Calculations on Nb2Ta3O11F2 (Amm2, orthorhombic) with r²SCAN+D4 yield a density of 6.60 g cm⁻³, a formation energy ΔEcp relative to the most competing phases of 76 meV atom⁻¹ and a density of states at the Fermi level of 0.19 per eV per atom.
With r²SCAN+rVV10, we obtain for Mg19Sb13 (P2/m, monoclinic) a density of 3.14 g cm⁻³, a formation energy ΔEcp relative to the most competing phases of 112 meV atom⁻¹ and an atomisation energy per atom of 2.59 eV per atom.
With r²SCAN, we obtain for Ga2Ni2Si (P-3m1, trigonal) a magnetic moment per atom of 0.00 μ_B/atom.
With r²SCAN+rVV10, we obtain for Bi2LiNaO6 (P-1, triclinic) an atomic volume of 13.5 Å³ per atom.
Calculations on Hf2CaSrO6 (R-3, rhombohedral) with r²SCAN, for its lowest face yield a surface energy of 0.85 J m⁻² and an E_vac − E_VBM for this surface of 3.73 eV.
With GGA-PBEsol, we obtain for W18Ta4SbP (P4mm, tetragonal) a bulk modulus B0 of 265 GPa.
Calculations on interstitial H (H_i) in orthorhombic yttrium orthoaluminate with SCAN yield a net spin moment change of the simulation cell after inserting one hydrogen atom of 1 μ_B.
Calculations on the (112) surface of Ru4Zn2SnGe (P4/mmm) with RPBE yield an E_ads(H) from RPBE of -0.57 eV, a ΔE_OH* (RPBE) of 0.09 eV and a RPBE adsorption energy of H relative to that of OH of -0.66 eV.